First-principles data

Crystal	Symmetry	Case	Method	Remark	Shortest H–Mo bond length, q = -3 [Å]	Δr(H) from the lattice site, q = -3 [Å]
β-moly disilicide	P6₂22, no. 180	H_Si defect	DD-RSH-CAM	this charge state isn't settled	1.88	1.10